Formula; Space group; Case; Theory; Result
HfTa2Fe; P4/mmm; -; LDA; "density of electronic states g(E) within roughly 0.2 eV on either side of the Fermi level 0.881 states/eV per atom; Fermi velocity averaged over the Fermi surface 3.540 10⁵ m/s; spin polarization near the Fermi level -0.07 %; maximum spin magnetic moment on a single atom 0.545 Bohr magnetons"
TaNbO₂Se₂; -; nanosheet; PBEsol; density of electronic states g(E) within roughly 0.2 eV on either side of the Fermi level 0.593 states/eV per atom
trigonal ZnAl₂CGe; P3m1, No. 156; at 4 GPa; rSCAN; density of electronic states g(E) within roughly 0.2 eV on either side of the Fermi level 0.365 states/eV per atom
L1₂-ordered AgPt₃; -; -1.5% uniaxial strain along [001]; PW91; "density of electronic states g(E) within roughly 0.2 eV on either side of the Fermi level 0.930 states/eV per atom; Fermi velocity averaged over the Fermi surface 4.195 10⁵ m/s"
trigonal NiAl₂; P3̄m1, No. 164; -; LDA; density of electronic states g(E) within roughly 0.2 eV on either side of the Fermi level 0.387 states/eV per atom
Nb2Ru3Co3; P-4m2; -; r²SCAN; density of electronic states g(E) within roughly 0.2 eV on either side of the Fermi level 1.006 states/eV per atom
rhombohedral SrHfP₂; R3̄m, No. 166; -; LDA; "density of electronic states g(E) within roughly 0.2 eV on either side of the Fermi level 0.159 states/eV per atom; Fermi velocity averaged over the Fermi surface 6.152 10⁵ m/s"
tetragonal Hf₂MoSi₆; I4/mmm, No. 139; on the lattice of W2MoSi6; LDA; density of electronic states g(E) within roughly 0.2 eV on either side of the Fermi level 0.508 states/eV per atom
tetragonal TaRhCo₂; P4/mmm, No. 123; -; r²SCAN; "density of electronic states g(E) within roughly 0.2 eV on either side of the Fermi level 0.651 states/eV per atom; Fermi velocity averaged over the Fermi surface 3.564 10⁵ m/s"
monoclinic Ni₃Ag₃Sn₂; Pm, No. 6; -; WC; density of electronic states g(E) within roughly 0.2 eV on either side of the Fermi level 0.497 states/eV per atom
PtSb2; P-3m1; -; LDA; "density of electronic states g(E) within roughly 0.2 eV on either side of the Fermi level 0.514 states/eV per atom; Fermi velocity averaged over the Fermi surface 9.978 10⁵ m/s"
rhombohedral TiWC₂; R3̄m, No. 166; -; LDA; "density of electronic states g(E) within roughly 0.2 eV on either side of the Fermi level 0.310 states/eV per atom; Fermi velocity averaged over the Fermi surface 6.047 10⁵ m/s"